DFT results

At the PET-OMAD-S (machine-learned potential) level, AlW (P4/nmm, no. 129) (remark: without LO-TO splitting) shows an ω_max(Γ) of 362 cm^-1.